Computed values

crystal; space group; method; calculated band gap [eV]
MgCd2ZnTe4; R3m; r2SCAN; 1.35
SnHfO3; R3m; M11; 9.00